Simulation summary

HSE06+SOC gives holes in the valence band of gamma-tin nitride a thermoelectric power (TEP) at 600 K with doping of 1e+18 per cubic centimetre of 874 uV/K, a thermoelectric power (TEP) at 600 K with doping of 1e+19 per cubic centimetre of 676 uV/K, a thermoelectric power (TEP) at 600 K with doping of 1e+20 per cubic centimetre of 478 uV/K and a thermoelectric power (TEP) at 600 K with doping of 1e+21 per cubic centimetre of 278 uV/K.